According to hybrid DFT (HSE06), WCoFe6 (Fmmm) has a total magnetic moment per atom of 2.10 Bohr magnetons per atom.